DFT results

crystal; space group; system; functional; result
rhombohedral Ba4CoRe2O12; R-3m; absolute temperature 600 K; r2SCAN+U; "3rd-order/2nd-order force ratio in percent for thermal displacements with classical statistics 23; percent 4-phonon contribution to τ⁻¹ of heat-carrying phonons 13; percentage contribution of tunneling to thermal conductivity 29"
rhombohedral Nb2Ru3Ge2; R3m; mobile holes (h⁺); HSE06+SOC; "Seebeck coefficient (1e+18 cm⁻³ doping, 600 K) 617 uV/K; Seebeck coefficient (1e+19 cm⁻³ doping, 600 K) 445 uV/K; Seebeck coefficient (1e+20 cm⁻³ doping, 600 K) 254 uV/K; Seebeck coefficient (1e+21 cm⁻³ doping, 600 K) 98 uV/K"
tetragonal La5AgS8; I-4; -; r2SCAN+SOC; σ/τ at zero doping and T = 900 K 7.1e-05 ×10¹⁸ per Ω m s
trigonal Nb3SBr7; P3m1; absolute temperature 300 K; r2SCAN+rVV10; "median free path ℓ of the phonons that carry heat 56 nm; median group velocity of heat-carrying phonons 2.2 km/s; thermal-conductivity-weighted median phonon lifetime 21 ps"